Simulation summary

Sc2OBr3 (C2/m, no. 12); r2SCAN+rVV10 shifted to the HSE06 gap; n_∞ 2.36; ε_∞ 5.59; index of refraction n for 589 nm light 2.39; birefringence Δn at long wavelengths 0.098; birefringence at 589 nm 2.012; photon energy at which the direct absorption coefficient reaches 1 μm⁻¹ 1.32 eV